DFT results

When intermetallic SrCu$_{2}$ [P6/mmm] (in the unit cell of SrZn$_{2}$) is calculated with DFT (r2SCAN), the min. optical phonon freq. at Γ (imag. as negative) is 98.64 cm-1.